Relaxed structures from a DFT study of interstitial O near the interface of amorphous HfO2 on monolayer WSe2

They can include metastable forms and reference structures, such as a clean host or a free molecule. Learned potentials proposed many of the starting structures, and made any amorphous part.

A periodic cell (H8Hf50O105Se32W16), relaxed in r2SCAN+rVV10:
211
Lattice="13.1978 0 0 0 11.4296 0 0 0 20.1295" pbc="T T T"
Se 5.325 0.648 1.544
Se 8.681 0.622 1.468
Se 11.989 0.631 1.523
Se 0.405 3.477 1.536
Se 6.987 3.476 1.48
Se 10.345 3.473 1.494
Se 5.3 6.339 1.517
Se 11.979 6.325 1.528
Se 8.661 6.359 1.484
Se 0.409 9.192 1.547
Se 7.019 9.221 1.51
Se 10.336 9.191 1.501
Se 2.032 0.61 1.572
Se 3.661 3.451 1.559
Se 2.036 6.347 1.565
Se 3.661 9.234 1.575
W 8.67 2.533 3.131
W 7.003 5.389 3.134
W 2.025 2.512 3.229
W 11.952 2.526 3.198
W 5.352 2.553 3.194
W 0.388 5.375 3.213
W 3.675 5.371 3.199
W 10.31 5.38 3.158
W 11.955 8.23 3.194
W 2.046 8.251 3.233
W 5.346 8.268 3.163
W 8.669 8.26 3.158
W 0.397 11.09 3.232
W 3.692 11.113 3.238
W 7.028 11.126 3.158
W 10.326 11.099 3.152
Se 8.696 0.633 4.784
Se 7.046 3.5 4.803
Se 10.281 3.485 4.835
Se 5.359 6.345 4.792
Se 8.647 6.34 4.8
Se 7.015 9.215 4.821
Se 10.301 9.204 4.843
Se 2.039 0.614 4.913
Se 11.931 0.624 4.87
Se 5.39 0.652 4.864
Se 0.374 3.482 4.888
Se 3.68 3.474 4.866
Se 2.03 6.33 4.87
Se 11.925 6.328 4.868
Se 0.385 9.181 4.895
Se 3.723 9.193 4.887
H 5.817 6.694 7.041
H 2.828 5.762 7.128
O 7.6 1.073 7.208
O 5.349 3.48 7.237
H 8.49 7.051 7.327
H 0.363 0.376 7.516
O 3.515 6.123 7.704
O 0.131 10.881 7.707
O 0.944 2.115 7.768
O 10.987 2.497 7.897
O 6.126 6.341 7.889
Hf 5.847 1.753 8.033
O 8.405 7.737 8.005
O 3.96 0.941 8.215
O 2.821 9.4 8.189
O 13.097 5.074 8.501
O 7.962 1.485 8.586
Hf 12.711 3.196 8.633
O 1.035 7.7 8.555
Hf 4.98 4.739 8.724
O 11.936 8.674 8.929
Hf 2.388 1.908 9.086
O 3.16 3.81 9.147
O 10.687 6.415 9.055
Hf 2.981 7.545 9.119
Hf 0.655 9.686 9.116
O 5.994 11.225 9.071
Hf 10.016 8.277 9.321
O 5.009 8.55 9.343
Hf 4.055 10.497 9.303
Hf 10.027 2.061 9.5
Hf 6.827 7.5 9.48
O 8.803 3.783 9.634
Hf 12.74 6.721 9.579
O 5.801 2.976 9.686
O 9.878 11.265 9.788
O 2.09 11.411 9.8
O 8.115 9.214 9.864
Hf 7.784 11.217 9.943
O 0.85 2.95 10.248
O 6.488 5.523 10.186
O 4.056 6.054 10.225
O 11.824 1.34 10.335
O 11.308 3.643 10.379
Hf 9.919 5.215 10.632
O 1.619 6.263 10.617
O 2.263 9.052 10.625
O 8.79 7.044 10.745
O 13.08 10.58 10.948
O 8.357 1.499 11.049
Hf 7.279 3.363 10.999
Hf 2.365 4.396 11
O 3.183 2.088 11.117
O 13.118 8.044 11.216
O 10.488 8.987 11.235
O 11.586 6.081 11.42
O 4.241 10.764 11.384
Hf 11.191 11.091 11.396
O 6.38 7.865 11.588
O 7.06 10.512 11.716
Hf 1.732 11.016 11.844
Hf 12.672 2.66 11.851
Hf 5.222 6.083 11.902
O 8.86 4.358 12.14
Hf 1.713 7.76 12.145
Hf 8.442 8.741 12.092
O 6.287 1.925 12.3
Hf 4.386 1.304 12.443
O 0.891 4.255 12.404
O 3.76 4.686 12.395
O 6.336 4.468 12.514
O 3.813 7.814 12.465
Hf 5.257 9.374 12.619
O 0.772 1.252 12.681
Hf 11.695 7.667 12.68
O 11.255 1.249 12.769
O 9.357 10.679 12.894
Hf 7.63 0.538 13.159
O 1.371 9.519 13.175
O 2.958 0.177 13.393
O 11.799 3.722 13.377
O 9.733 8.048 13.515
O 0.436 7.133 13.634
O 5.601 11.309 13.635
O 7.134 8.939 13.72
O 11.892 9.563 13.659
O 8.555 2.256 13.8
Hf 7.839 4.232 13.933
O 3.686 2.492 13.999
O 7.972 6.233 14.103
O 5.213 6.313 14.07
Hf 0.054 5.068 14.159
O 11.446 6.206 14.175
Hf 10.531 2.419 14.27
Hf 4.259 4.374 14.444
Hf 1.878 1.538 14.492
O 2.644 5.611 14.593
O 4.774 9.011 14.634
Hf 10.213 10.056 14.804
O 0.701 3.145 14.86
O 6.221 3.876 15.07
O 9.598 4.267 15.149
Hf 6.629 7.537 15.1
Hf 0.328 9.414 15.061
O 7.702 11.346 15.124
Hf 9.747 6.497 15.169
O 10.206 0.672 15.318
Hf 3.476 7.3 15.271
O 1.211 11.247 15.462
Hf 5.617 10.734 15.573
O 2.043 8.608 15.795
O 10.156 8.358 15.943
O 11.922 10.325 16.03
O 11.506 2.605 16.115
O 13.153 5.199 16.179
O 7.944 6.839 16.447
O 5.176 7.107 16.413
O 2.289 2.083 16.498
O 4.21 3.996 16.541
O 6.062 1.138 16.641
O 6.672 9.34 16.589
O 12.871 8.029 16.846
O 4.003 11.072 16.818
Hf 8.306 0.784 16.945
O 8.125 2.864 16.869
Hf 0.24 3.226 16.918
Hf 6.189 3.397 17.069
O 10.205 5.842 17.105
O 2.933 6.588 17.085
Hf 11.398 0.585 17.153
O 9.61 10.605 17.165
Hf 10.089 3.731 17.271
Hf 1.944 0.15 17.427
O 0.083 1.195 17.616
Hf 1.672 8.016 17.847
Hf 10.809 8.908 17.799
Hf 12.367 6.126 17.926
O 9.961 1.691 18.006
O 6.443 5.138 18.045
Hf 3.211 3.122 18.105
O 11.895 4.101 18.184
Hf 4.73 6.48 18.235
Hf 8.163 6.43 18.333
O 1.38 9.959 18.337
Hf 5.083 0.506 18.43
O 1.415 3.775 18.39
O 7.308 0.055 18.539
Hf 7.087 9.429 18.548
O 8.869 8.368 18.595
O 5.229 2.584 18.66
O 11.736 10.55 18.709
O 3.118 1.131 18.801
O 8.993 4.565 18.924
O 0.8 6.621 18.895
O 6.456 7.498 18.901
O 3.602 8.096 18.917
H 12.678 10.429 18.936
O 11.269 7.416 18.951
O 3.615 4.981 19.145
H 4.111 8.928 19.134
O 5.258 10.083 19.144
H 2.692 5.296 19.235
H 8.462 3.976 19.478

A periodic cell (H8Hf50O105Se32W16, charge +1, net moment 1 μB), relaxed in r2SCAN+rVV10:
211
Lattice="13.1978 0 0 0 11.4296 0 0 0 20.1295" pbc="T T T"
Se 8.773 0.654 1.452
Se 7.068 3.508 1.475
Se 10.404 3.492 1.525
Se 5.359 6.349 1.545
Se 12.036 6.344 1.54
Se 8.727 6.376 1.5
Se 7.085 9.199 1.492
Se 10.396 9.221 1.538
Se 2.074 0.636 1.572
Se 12.042 0.639 1.561
Se 5.383 0.661 1.609
Se 0.46 3.495 1.56
Se 3.705 3.486 1.558
Se 2.091 6.372 1.571
Se 0.46 9.217 1.578
Se 3.711 9.226 1.559
W 7.187 11.092 3.131
W 8.716 2.538 3.156
W 12.016 2.535 3.229
W 5.426 2.672 3.193
W 0.457 5.406 3.231
W 3.711 5.38 3.22
W 7.082 5.397 3.156
W 10.364 5.411 3.182
W 12.012 8.235 3.221
W 5.402 8.301 3.172
W 8.723 8.268 3.178
W 3.67 11.068 3.247
W 10.358 11.142 3.199
W 2.089 2.528 3.253
W 2.105 8.266 3.254
W 0.471 11.124 3.267
Se 5.488 0.655 4.621
Se 7.11 3.53 4.848
Se 5.413 6.365 4.796
Se 8.708 6.36 4.832
Se 7.076 9.225 4.84
Se 11.99 0.642 4.911
Se 8.726 0.662 4.864
Se 0.439 3.506 4.91
Se 3.743 3.499 4.905
Se 10.34 3.507 4.854
Se 11.988 6.339 4.899
Se 2.087 6.354 4.901
Se 0.441 9.198 4.922
Se 3.777 9.189 4.924
Se 10.357 9.22 4.868
Se 2.096 0.64 4.96
O 5.817 0.589 6.28
H 5.705 6.729 7.089
O 5.449 3.45 7.255
H 2.694 5.589 7.396
H 8.481 6.976 7.38
H 0.35 0.362 7.562
O 3.478 6.076 7.686
O 0.122 10.851 7.675
O 0.908 2.099 7.767
O 10.959 2.508 7.824
O 6.073 6.34 7.892
O 8.38 7.714 7.995
Hf 5.935 1.681 8.056
O 2.815 9.393 8.166
O 3.971 0.981 8.339
O 7.959 1.353 8.481
O 13.078 5.063 8.453
O 1.023 7.689 8.543
Hf 12.661 3.189 8.638
Hf 4.985 4.694 8.735
O 11.916 8.653 8.909
O 10.658 6.404 9.027
Hf 2.356 1.909 9.105
O 3.136 3.812 9.133
Hf 2.979 7.537 9.115
Hf 0.626 9.664 9.12
O 5.98 11.173 9.058
Hf 9.988 8.271 9.325
O 4.978 8.53 9.34
Hf 4.027 10.503 9.301
Hf 9.9 2.022 9.361
Hf 6.802 7.498 9.486
O 8.756 3.753 9.604
Hf 12.716 6.703 9.558
O 5.778 2.951 9.717
O 9.862 11.216 9.728
O 8.088 9.205 9.849
O 2.043 11.403 9.799
Hf 7.791 11.238 9.901
O 0.811 2.953 10.245
O 6.479 5.514 10.181
O 4.04 6.036 10.227
O 11.729 1.358 10.295
O 11.29 3.668 10.332
Hf 9.897 5.195 10.602
O 1.6 6.253 10.604
O 2.247 9.045 10.603
O 8.779 7.042 10.74
O 13.034 10.59 10.936
Hf 7.266 3.325 11.008
Hf 2.347 4.385 11.007
O 8.368 1.456 11.115
O 3.132 2.113 11.135
O 13.102 8.046 11.189
O 10.472 8.986 11.228
O 11.554 6.088 11.397
O 4.222 10.771 11.375
Hf 11.142 11.117 11.359
O 6.362 7.856 11.585
O 7.045 10.498 11.706
Hf 12.614 2.67 11.825
Hf 1.68 11.029 11.838
Hf 5.209 6.072 11.892
O 8.846 4.341 12.121
Hf 1.698 7.755 12.124
Hf 8.424 8.751 12.077
O 6.265 1.918 12.304
Hf 4.361 1.302 12.429
O 0.862 4.255 12.401
O 3.743 4.682 12.4
O 6.32 4.454 12.516
O 3.791 7.81 12.46
Hf 5.244 9.377 12.597
O 0.736 1.265 12.673
Hf 11.678 7.668 12.657
O 11.24 1.249 12.766
O 9.354 10.676 12.886
Hf 7.62 0.534 13.126
O 1.347 9.519 13.164
O 2.926 0.183 13.377
O 11.77 3.722 13.371
O 9.722 8.063 13.518
O 0.428 7.117 13.611
O 5.581 11.307 13.618
O 7.119 8.942 13.713
O 11.888 9.546 13.67
O 8.54 2.254 13.822
Hf 7.836 4.232 13.92
O 3.675 2.486 14.002
O 7.97 6.234 14.085
O 5.204 6.312 14.059
Hf 0.029 5.065 14.15
O 11.432 6.21 14.163
Hf 10.516 2.406 14.268
Hf 4.26 4.369 14.434
Hf 1.857 1.549 14.474
O 2.65 5.6 14.608
O 4.762 9.008 14.622
Hf 10.211 10.039 14.783
O 0.682 3.151 14.867
Hf 0.322 9.423 15.046
O 6.224 3.887 15.076
Hf 6.615 7.529 15.068
O 7.69 11.336 15.114
O 9.591 4.272 15.157
Hf 9.738 6.502 15.157
O 10.186 0.66 15.336
Hf 3.465 7.299 15.258
Hf 5.616 10.732 15.543
O 1.201 11.251 15.456
O 2.021 8.599 15.796
O 10.142 8.359 15.948
O 11.911 10.316 16.038
O 11.498 2.6 16.119
O 13.134 5.204 16.185
O 7.927 6.842 16.428
O 5.168 7.107 16.4
O 2.281 2.08 16.495
O 4.211 3.998 16.545
O 6.057 1.145 16.623
O 6.66 9.334 16.574
O 4.005 11.062 16.814
Hf 8.31 0.78 16.921
O 8.125 2.863 16.889
Hf 0.229 3.231 16.919
O 12.852 8.024 16.874
Hf 6.185 3.386 17.06
O 10.183 5.855 17.119
O 2.927 6.593 17.091
Hf 11.391 0.58 17.16
O 9.6 10.601 17.212
Hf 10.085 3.73 17.266
Hf 1.935 0.148 17.414
O 0.079 1.193 17.622
Hf 1.663 8.013 17.847
Hf 10.816 8.907 17.795
Hf 12.357 6.132 17.933
O 9.962 1.694 18.016
Hf 3.207 3.112 18.087
O 6.444 5.128 18.052
O 11.886 4.107 18.196
Hf 4.731 6.472 18.213
Hf 8.166 6.423 18.298
Hf 5.082 0.495 18.398
O 1.414 3.766 18.399
O 1.383 9.959 18.35
O 7.3 0.054 18.523
Hf 7.097 9.424 18.505
O 8.866 8.356 18.611
O 5.224 2.568 18.666
O 11.753 10.542 18.723
O 3.114 1.121 18.801
O 8.993 4.565 18.944
O 0.795 6.621 18.917
O 6.451 7.497 18.897
O 3.605 8.086 18.939
H 12.708 10.411 18.891
O 11.267 7.423 18.982
H 4.125 8.918 19.124
O 3.612 4.979 19.154
H 2.684 5.291 19.192
O 5.28 10.093 19.185
H 8.403 3.96 19.413

A periodic cell (H8Hf50O105Se32W16, charge -1, net moment 1 μB), relaxed in r2SCAN+rVV10:
211
Lattice="13.1978 0 0 0 11.4296 0 0 0 20.1295" pbc="T T T"
Se 1.928 0.549 1.517
Se 5.257 0.58 1.491
Se 8.625 0.56 1.456
Se 11.904 0.569 1.515
Se 0.329 3.408 1.527
Se 3.588 3.386 1.534
Se 6.935 3.412 1.458
Se 10.275 3.406 1.494
Se 1.964 6.26 1.548
Se 5.238 6.263 1.5
Se 8.6 6.296 1.479
Se 11.906 6.254 1.522
Se 0.327 9.117 1.526
Se 3.58 9.131 1.52
Se 6.957 9.14 1.486
Se 10.264 9.13 1.502
W 8.598 2.462 3.126
W 6.94 5.322 3.121
W 5.272 8.199 3.134
W 3.588 11.023 3.142
W 6.96 11.055 3.118
W 1.961 2.439 3.207
W 5.291 2.482 3.158
W 11.883 2.456 3.196
W 0.321 5.304 3.205
W 3.608 5.296 3.185
W 10.241 5.313 3.157
W 1.97 8.168 3.203
W 8.595 8.193 3.152
W 11.883 8.16 3.186
W 0.317 11.022 3.207
W 10.254 11.04 3.156
Se 5.332 0.573 4.774
Se 8.606 0.559 4.793
Se 6.966 3.431 4.784
Se 10.21 3.415 4.831
Se 5.29 6.279 4.776
Se 8.575 6.275 4.798
Se 3.643 9.132 4.84
Se 10.229 9.137 4.839
Se 6.929 9.155 4.799
Se 1.98 0.532 4.869
Se 11.867 0.554 4.867
Se 0.317 3.407 4.877
Se 3.624 3.392 4.854
Se 1.969 6.259 4.86
Se 11.86 6.259 4.863
Se 0.32 9.113 4.873
O 6.352 0.826 6.356
H 5.783 6.736 7.051
H 2.79 5.731 7.226
O 5.441 3.492 7.3
H 8.514 7.071 7.344
H 0.395 0.396 7.532
O 3.521 6.145 7.705
O 0.156 10.897 7.699
O 0.968 2.133 7.782
O 11.015 2.538 7.859
O 6.125 6.387 7.886
O 8.43 7.767 8.01
Hf 6.006 1.712 8.059
O 2.845 9.431 8.195
O 4.026 0.989 8.293
O 13.123 5.096 8.489
O 8.035 1.415 8.594
Hf 12.724 3.218 8.647
O 1.06 7.724 8.562
Hf 5.029 4.74 8.74
O 11.959 8.691 8.932
Hf 2.429 1.941 9.091
O 10.706 6.437 9.061
Hf 3.013 7.572 9.122
Hf 0.677 9.707 9.119
O 6.024 11.234 9.143
O 3.179 3.846 9.152
Hf 10.034 8.304 9.341
Hf 4.075 10.542 9.314
Hf 9.967 2.055 9.393
O 5.015 8.571 9.352
Hf 6.839 7.548 9.479
O 8.815 3.787 9.644
Hf 12.761 6.738 9.581
O 2.102 0.009 9.804
O 5.828 3.055 9.774
O 9.923 11.247 9.767
O 8.14 9.243 9.88
Hf 7.846 11.28 9.946
O 6.513 5.613 10.186
O 11.799 1.381 10.319
O 0.872 2.978 10.258
O 4.052 6.07 10.255
O 11.343 3.692 10.358
Hf 9.945 5.226 10.635
O 1.62 6.283 10.628
O 2.277 9.078 10.631
O 8.829 7.073 10.765
O 13.091 10.616 10.945
Hf 7.326 3.323 11.031
Hf 2.395 4.424 11.006
O 3.192 2.114 11.133
O 8.426 1.469 11.194
O 13.133 8.075 11.218
O 10.517 9.013 11.251
O 11.607 6.106 11.427
O 4.252 10.79 11.399
Hf 11.203 11.138 11.382
O 6.396 7.899 11.599
O 7.08 10.522 11.741
Hf 12.669 2.696 11.834
Hf 1.741 11.046 11.843
Hf 5.258 6.101 11.893
Hf 1.731 7.787 12.144
Hf 8.459 8.774 12.093
O 8.915 4.364 12.161
O 6.301 1.939 12.338
Hf 4.399 1.323 12.449
O 0.91 4.282 12.411
O 3.803 4.686 12.4
O 6.388 4.49 12.504
O 3.823 7.838 12.489
Hf 5.284 9.403 12.621
O 0.784 1.284 12.679
Hf 11.711 7.694 12.677
O 11.284 1.275 12.779
O 9.389 10.695 12.909
Hf 7.656 0.554 13.159
O 1.381 9.547 13.176
O 2.968 0.2 13.398
O 11.813 3.747 13.381
O 9.758 8.08 13.532
O 0.456 7.159 13.64
O 7.16 8.957 13.736
O 11.918 9.577 13.678
O 5.615 11.327 13.651
O 8.568 2.277 13.857
Hf 7.866 4.254 13.935
O 3.699 2.507 14.013
O 5.242 6.327 14.063
O 8.003 6.256 14.101
Hf 0.072 5.089 14.155
O 11.467 6.231 14.181
Hf 10.551 2.432 14.272
Hf 4.277 4.391 14.44
Hf 1.886 1.558 14.486
O 2.665 5.627 14.581
O 4.801 9.026 14.641
Hf 10.235 10.062 14.798
O 0.717 3.168 14.866
O 6.239 3.899 15.071
Hf 6.651 7.547 15.094
Hf 0.345 9.426 15.062
O 7.727 11.35 15.144
O 9.625 4.294 15.166
Hf 9.77 6.519 15.172
Hf 3.499 7.32 15.248
O 10.231 0.678 15.328
O 1.219 11.267 15.462
Hf 5.646 10.744 15.576
O 2.073 8.63 15.786
O 10.159 8.377 15.959
O 11.525 2.617 16.119
O 11.935 10.326 16.051
O 13.171 5.214 16.183
O 7.956 6.835 16.448
O 5.191 7.11 16.4
O 2.3 2.096 16.503
O 4.224 4.011 16.547
O 6.078 1.157 16.644
O 6.693 9.336 16.59
O 12.9 8.032 16.833
O 4.022 11.087 16.817
Hf 8.325 0.797 16.95
O 8.142 2.879 16.882
Hf 0.255 3.241 16.92
Hf 6.199 3.396 17.06
O 10.223 5.868 17.122
O 2.944 6.591 17.061
Hf 11.415 0.597 17.16
O 9.624 10.627 17.206
Hf 10.108 3.749 17.269
Hf 1.959 0.16 17.421
O 0.099 1.207 17.622
Hf 1.693 8.021 17.828
Hf 10.82 8.929 17.807
Hf 12.383 6.146 17.922
O 9.982 1.712 18.013
O 6.456 5.134 18.048
Hf 3.223 3.127 18.107
O 11.911 4.121 18.187
Hf 4.74 6.472 18.213
Hf 8.17 6.43 18.331
O 1.399 9.965 18.33
Hf 5.096 0.511 18.433
O 1.426 3.777 18.402
O 7.311 0.057 18.536
Hf 7.099 9.427 18.543
O 8.88 8.365 18.605
O 5.237 2.591 18.661
O 11.761 10.562 18.721
O 3.128 1.134 18.804
O 9.009 4.571 18.927
O 0.824 6.63 18.887
O 6.46 7.496 18.89
O 3.627 8.099 18.881
H 12.706 10.433 18.929
O 11.31 7.45 18.961
O 3.616 4.99 19.14
H 4.142 8.93 19.098
O 5.266 10.077 19.132
H 2.691 5.303 19.22
H 8.469 3.973 19.461

A periodic cell (H8Hf50O105Se32W16, charge -1, net moment 1 μB), relaxed in r2SCAN+rVV10:
211
Lattice="13.1978 0 0 0 11.4296 0 0 0 20.1295" pbc="T T T"
Se 2.127 0.61 1.63
Se 5.425 0.641 1.634
Se 8.75 0.614 1.576
Se 12.05 0.612 1.609
Se 0.487 3.469 1.608
Se 3.764 3.454 1.629
Se 7.08 3.47 1.581
Se 10.416 3.468 1.576
Se 2.139 6.34 1.61
Se 5.403 6.329 1.607
Se 12.059 6.313 1.596
Se 8.736 6.358 1.568
Se 0.49 9.197 1.597
Se 3.766 9.223 1.625
Se 7.101 9.215 1.592
Se 10.405 9.203 1.583
W 8.761 2.524 3.235
W 7.098 5.381 3.236
W 10.38 5.384 3.235
W 12.041 8.22 3.249
W 5.437 8.266 3.245
W 8.759 8.254 3.249
W 2.114 2.511 3.295
W 12.035 2.511 3.276
W 5.439 2.553 3.286
W 0.502 5.388 3.272
W 3.761 5.364 3.281
W 2.122 8.243 3.275
W 0.493 11.092 3.298
W 3.78 11.1 3.302
W 7.106 11.109 3.265
W 10.386 11.1 3.267
Se 8.753 0.634 4.932
Se 0.469 3.486 4.949
Se 7.132 3.49 4.903
Se 10.38 3.491 4.921
Se 2.122 6.346 4.941
Se 5.443 6.338 4.892
Se 8.743 6.34 4.902
Se 12.023 6.326 4.929
Se 3.793 9.182 4.937
Se 7.1 9.195 4.924
Se 10.405 9.186 4.927
Se 2.127 0.612 4.98
Se 5.463 0.643 4.953
Se 12.027 0.615 4.956
Se 3.765 3.472 4.953
Se 0.473 9.174 4.951
H 5.474 7.022 7.24
O 5.521 3.538 7.314
H 0.349 0.217 7.612
H 2.353 5.302 7.669
O 3.192 5.785 7.711
O 0.135 10.703 7.7
O 0.875 2.029 7.813
O 9.294 9.675 7.76
O 10.906 2.499 7.938
H 8.406 6.272 7.866
O 3.537 9.187 7.938
O 8.175 7.165 8.149
Hf 6.002 1.79 8.179
O 5.361 6.821 8.179
O 4.072 1.048 8.322
O 8.038 1.431 8.353
O 13.104 4.99 8.43
O 1.114 7.697 8.495
O 6.122 11.067 8.611
Hf 12.621 3.119 8.689
Hf 4.84 4.723 8.763
O 11.91 8.544 8.833
Hf 8.188 10.831 8.829
O 10.656 6.321 8.946
Hf 3.088 7.546 8.937
Hf 2.353 1.821 9.103
Hf 9.91 8.236 9.125
Hf 4.221 10.481 9.245
O 3.171 3.697 9.281
Hf 0.478 9.579 9.265
Hf 12.707 6.657 9.488
Hf 9.844 2.091 9.558
O 8.72 3.889 9.598
O 2.114 11.273 9.621
Hf 6.774 7.458 9.69
O 5.762 2.899 9.766
O 8.021 9.087 9.891
O 9.76 11.383 9.945
O 5.142 8.76 10.042
O 6.326 5.464 10.144
O 0.815 2.942 10.284
O 3.866 6.049 10.272
O 11.739 1.389 10.353
O 11.278 3.692 10.414
O 2.34 8.938 10.375
Hf 9.902 5.263 10.613
O 1.372 6.174 10.696
O 8.802 7.02 10.795
O 13.106 10.724 10.932
Hf 7.286 3.425 11.046
Hf 2.243 4.419 11.032
O 13.109 8.19 11.046
O 10.461 9.028 11.106
O 2.96 1.805 11.162
O 8.481 1.766 11.24
O 11.619 6.163 11.322
O 4.193 10.872 11.335
Hf 11.151 11.131 11.452
O 7.067 10.434 11.682
Hf 1.795 11.271 11.729
O 6.476 7.663 11.808
Hf 12.593 2.715 11.882
Hf 5.09 6.066 11.941
Hf 1.716 7.814 11.984
Hf 8.465 8.833 12.052
O 8.868 4.412 12.166
O 6.26 2.009 12.291
O 3.718 4.574 12.397
Hf 5.334 9.415 12.364
Hf 4.394 1.329 12.459
O 0.855 4.227 12.486
O 6.345 4.548 12.532
O 3.73 7.743 12.48
Hf 11.68 7.742 12.567
O 0.738 1.32 12.725
O 11.259 1.299 12.818
Hf 7.66 0.587 12.914
O 9.409 10.727 12.861
O 1.447 9.652 12.972
O 2.957 0.244 13.41
O 11.782 3.778 13.437
O 11.894 9.699 13.448
O 0.42 7.264 13.514
O 9.791 8.134 13.506
O 5.602 11.338 13.493
O 7.199 9.007 13.762
O 8.52 2.299 13.89
Hf 7.829 4.26 13.941
O 3.707 2.516 14.039
O 5.132 6.286 14.082
O 8 6.265 14.108
O 11.463 6.28 14.122
Hf 0.061 5.152 14.204
Hf 10.493 2.457 14.286
Hf 1.885 1.628 14.475
Hf 4.188 4.412 14.494
O 4.767 9.029 14.49
O 2.557 5.656 14.565
Hf 0.414 9.608 14.741
Hf 10.232 10.054 14.765
O 0.717 3.238 14.927
Hf 6.605 7.567 15.004
O 7.686 11.379 15.006
O 6.177 3.922 15.07
O 9.602 4.315 15.185
Hf 9.768 6.527 15.152
Hf 3.424 7.389 15.157
O 10.165 0.686 15.322
Hf 5.651 10.739 15.406
O 1.269 11.317 15.395
O 1.855 8.589 15.709
O 12.005 10.368 15.849
O 10.203 8.361 15.942
O 11.493 2.609 16.122
O 13.067 5.239 16.25
O 5.106 7.212 16.346
O 7.909 6.918 16.414
O 6.053 1.159 16.545
O 2.303 2.099 16.51
O 6.641 9.363 16.52
O 4.172 4.059 16.577
O 4.016 11.058 16.734
Hf 8.316 0.767 16.81
O 8.112 2.86 16.874
Hf 0.198 3.243 16.944
Hf 6.174 3.378 17.025
O 2.87 6.654 17.006
Hf 11.394 0.542 17.103
O 10.137 5.87 17.149
O 12.692 7.956 17.129
O 9.656 10.563 17.105
Hf 10.06 3.719 17.28
Hf 1.959 0.14 17.376
O 0.087 1.17 17.569
Hf 1.556 7.99 17.806
Hf 10.795 8.815 17.842
O 9.96 1.66 17.966
O 6.418 5.141 17.984
Hf 3.191 3.11 18.113
Hf 12.304 6.102 18.096
Hf 4.677 6.486 18.127
O 11.84 4.06 18.244
Hf 5.09 0.479 18.309
Hf 8.13 6.424 18.264
O 1.381 9.947 18.299
O 7.309 0.027 18.421
O 1.387 3.726 18.444
Hf 7.04 9.411 18.454
O 5.218 2.55 18.629
O 8.813 8.364 18.615
O 11.777 10.48 18.638
O 3.123 1.09 18.775
H 12.738 10.35 18.781
O 8.941 4.555 18.946
O 6.389 7.489 18.86
O 3.535 8.05 18.931
O 0.812 6.581 18.974
O 3.587 5.001 19.138
O 11.133 7.334 19.126
H 4.031 8.879 19.14
H 2.664 5.322 19.225
O 5.262 10.11 19.162
H 8.35 3.958 19.421
